RPBE//rev-vdW-DF2 run on the reaction MoCl5* + SiH3* → MoCl4* + SiH3Cl* on Si-terminated hexagonal MoSi2(10-11) (remark: this method puts whole depositions too far uphill; the surface itself rearranges) finished: Δ_rE for separately adsorbed species = -0.10 eV
ωB97M-V//ωB97X-D3(BJ) run on gaseous LaCl3, name: lanthanum trichloride finished: vertical ionization potential = 11.30 eV
RPBE//rev-vdW-DF2 run on IrCp adsorbed on Ir(111) (remark: the same calculation in rev-vdW-DF2 missed its lab check) finished: formation energy, ΔE_form, using solid Ir, CH4 gas and H2 gas as references = 6.06 eV
rev-vdW-DF2 run on CH3O adsorbed on the Co/Si-terminated CoSi(100) surface finished: net charge of the adsorbed species by Bader analysis = -0.77 e, adsorbate-induced work function change, one adsorbate per 1.17 nm² = -0.33 eV, upper end of the adsorbate's harmonic vibrational spectrum = 3030 1/cm
r²SCAN ΔSCF run on a-Al2O3 between two W(110) contacts (6.2 extra O/nm²), W atom (bonded to 1 O at 2.04 Å and 10 W at 2.62 to 3.27 Å; bonded to the added O; 2.2 Å into the electrode from the electrode's outer plane) at interstitial O (3.3 Å into the electrode from the electrode's outer plane) in a stack (remark: atoms' shifts narrowly missed their lab check; one small model of the interface; the stack has a lower, rebuilt form) finished: E_B(W 4f7/2) relative to E_F, calibrated to one measured peak = 31.39 eV, E_B(W 4f) − mean E_B(W 4f, defect-free electrode interior) = 0.28 eV
r²SCAN with a full core hole run on amorphous In-Ga-Zn-O (In:Ga:Zn = 4:1:1), O atom (of those within 4 Å) whose 1s level changes most at an O vacancy (charge 0) (remark: such values missed their lab check; a learned potential made the glass; some sites may ionize in a larger cell; some sites aren't minima in HSE06; some sites include a lasting rearrangement of the glass) finished: O K-edge XAS leading-edge position at a cross section of 0.25 Mb, averaged across 12 absorbing sites, with 1 eV broadening and energies calibrated to the measured ZnO peak = 531.53 eV, lowest O K-edge XAS onset energy among 12 sites (at a cross section of 0.25 Mb, broadened by 1 eV, aligned to the experimental ZnO peak) = 530.68 eV, maximum O K-edge absorption onset over 12 sites (cross-section threshold 0.25 Mb, 1 eV broadening, calibrated to the measured ZnO peak) = 532.29 eV, standard deviation (1σ) of the O K-edge absorption onset over 12 sites = 0.50 eV, site-averaged O K-edge XANES centroid (12 sites, range 528–548 eV, broadening 1 eV, aligned to the experimental ZnO peak) = 538.38 eV, O K-edge absorption centroid (528–548 eV, 1 eV broadening, calibrated to the measured ZnO peak, minimum over 12 sites) = 538.10 eV
r²SCAN+rVV10 run on La-doped wurtzite Al0.75Sc0.25N with La on 8.33% of cation sites, (0001) film, 0% biaxial strain, one Al32Sc12La4N48 SQS (remark: this method missed its lab check) finished: ordinary component of the high-frequency dielectric tensor, E ⊥ c = 5.28, extraordinary component of the high-frequency dielectric tensor, E ∥ c = 5.42
B2GP-PLYP-D3(BJ)//ωB97X-D3(BJ) run on electron-impact ion-pair formation from gas-phase SiHFBrI giving SiHFBr⁺ and I⁻ (remark: not checked against measurements) finished: thermochemical threshold E_th(0 K) = 8.15 eV
transition-state theory on r²SCAN+rVV10 run on amorphous SiO2 with 4.1 OH per nm², reaction O-H* + AlMe3 → O-AlMe2* + CH4 (AlMe3 = trimethylaluminium) at a full inhibitor layer of bis(dimethylamino)dimethylsilane (bound by SiMe2(NMe2)2 + H* → SiC4H12N* + C2H7N; 2.1 per nm²), less one molecule per cell,, 1.45 nm² cell, gas at 10 Pa (remark: not checked against measurements; one patch of a glass that a learned potential made; the reference layer relaxed to a lower form; the slab has a lower form; with estimated vibrations) finished: log10[k_des(product) (s⁻¹)] at 250 °C = 12.2, log10 of the fraction of impinging molecules that react at 250 °C = -1.1
rev-vdW-DF2 run on monolayer WS2 on a polar monolayer of α-In2Se3-type Al2Se3, 2×2 on √3×√3 cells, rotated by 30°, the polar layer strained to fit, the polar layer's dipole towards WS2, which lies on its fourfold side (remark: not checked against measurements) finished: calculated band-gap energy = 0.62 eV
PBE0-D3(BJ)/SMD//B3LYP-D4 with 12 explicit outer waters run on Cu(NH2OH)(H2O)3+ + NH2OH = Cu(NH2OH)2+ + 3 H2O (in water), ligand, in any protonation state: hydroxylamine (remark: the same calculation in ωB97M-V/SMD missed its lab check; the method's mean absolute error on like measurements is 2.2 log units) finished: log stability constant (log₁₀ K) at 25 °C = 3.6
r²SCAN on HSE06 geometries run on monoclinic HfZrO4 (Pc), O self-interstitial (O_i), polar orthorhombic phase, Hf and Zr in alternate (001) planes, charge -1, spin 1/2, about C1 symmetry, nucleus: Zr with 8 O at 2.07 to 2.51 Å, 2.11 Å from the atom with the most spin (remark: this charge is never the stable one; the isotropic part is numerically unsure by about 3 MHz; the isotropic part lacks core polarization; in a test radical the isotropic part was over 25% off the all-electron value) finished: isotropic hyperfine parameter a for zirconium-91 = 13.8 MHz
HISS run on nitrogen incorporated in place of oxygen in an amorphous InGaZnO4 network quenched at 3 kelvin per picosecond, in place of an O atom that had two Ga neighbors at 1.84 and 1.86 Å and one In neighbor at 2.20 Å (remark: a learned potential made the glass; not checked against measurements, and a related check on crystals missed; a single hole may be bound too weakly; one site in one model) finished: (0/-) acceptor level below the conduction band = 1.43 eV, (0/-) acceptor level above the valence band = 2.23 eV
LAK on r²SCAN+rVV10 geometries run on 2H-WS2 (space group P63/mmc) with Cl replacing 1% of the S atoms (3.7×10²⁰ cm⁻³), neutral dopants periodically arranged in the layered bulk, cell fixed to the undoped r2SCAN+rVV10 one, spin-orbit interaction omitted (remark: not checked against measurements; its carriers are neither clearly free nor bound) finished: host-core-aligned shift of the valence band maximum (VBM) with doping = -0.016 eV, unfolded spectral weight of the valence band maximum = 99 %, Cl character at the top of the valence band = 0.1 %, valence band edge spin splitting (minority minus majority) = 0.015 eV
DFT (r2SCAN) run on zinc-blende AlP, W-for-Al substitution (WAl) (remark: the spin is unsure) finished: no. of unpaired electrons for defect charge +2 = 1, no. of unpaired electrons for defect charge +1 = 2, W local moment for q = +2 (PAW sphere) = 0.82 μ_B, W local moment for q = +1 (PAW sphere) = 1.54 μ_B
rev-vdW-DF2//r²SCAN+rVV10 run on Si(001)-(2×1):H with rebonded SB steps, reaction SiHCl(g) + H* → SiH2Cl* (insertion in a surface bond) at a surface Si atom that is rebonded to a step, in-plane supercell area 4.73 nm² (remark: not checked against measurements) finished: adsorption energy before reaction (negative if bound) = -1.06 eV, product energy referenced to the separated reactants, at the energetically preferred site found = -2.29 eV